DFT results

| Formula | Space group | Case | Method | Result |
|---|---|---|---|---|
| Nb5C4N | R-3m | at a pressure of 2.5 GPa | SG4 | near-Fermi-level density of states (DOS, window half-width ≈ 0.2 eV) 0.369 states/eV per atom |
| Mo2W3Ta3 | Immm | - | HISS | near-Fermi-level density of states (DOS, window half-width ≈ 0.2 eV) 0.442 states/eV per atom |
| CuAgCo4 | Amm2 | - | HSE06 | near-Fermi-level density of states (DOS, window half-width ≈ 0.2 eV) 0.367 states/eV per atom; spin polarization near EF -34.43 %; largest local spin magnetic moment μ_spin 2.076 μ_B |
| CaYPd2As2 | P-3m1 | - | r2SCAN | near-Fermi-level density of states (DOS, window half-width ≈ 0.2 eV) 0.255 states/eV per atom |